Simulation summary

HSE06 on r2SCAN geometries gives an O atom (bonded to 1 In and 2 Ga at 1.83 to 2.12 Å) in non-crystalline InGaZnO4 (undefected host, quenched structure no. 3) (remark: such values missed their lab check; a learned potential made the glass) a ¹⁷O quadrupole coupling C_Q (eQV_zz/h) of 6.07 MHz.